We ran band alignment (HSE06, as a correction to r²SCAN+rVV10) on Ta3O6N(010) (space group #8) (against: GaAs) (remark: a learned potential puts a cut that couldn't be used 0.17 J/m² lower) and found that its electron injection barrier from GaAs at the most stable face (HSE06) is -0.46 eV, its hybrid-functional (HSE06) hole barrier ΔE_v from GaAs for the most stable surface is 2.19 eV and its barrier height min(Φ_e, Φ_h) from GaAs at the HSE06 level is -0.46 eV.